Simulation summary

1. trigonal AuCu3Sn4 (P-3m1, no. 164), neutral copper vacancy (V_Cu) (site 3 of 4), 48-atom simulation cell: DFT-r2SCAN density of electronic states g(E) within roughly 0.4 eV on either side of the Fermi level 0.332 states/eV per atom
2. triclinic trizinc diantimonide (Zn3Sb2) (P-1, no. 2), (100) facet, d_slab = 12.7 Å: DFT-HSE06 ionization potential 4.7 eV
3. NbCr2Se6 (C2/m): r²SCAN-L (remark: doubtful: it includes the strain energy of another functional's geometry) formation energy per atom -0.7 eV/atom
4. orthorhombic Gd2ZrO5 (Cmcm, no. 63), (001) facet, d_slab = 5.4 Å: DFT-PBEsol maximum local spin moment 6.769 μ_B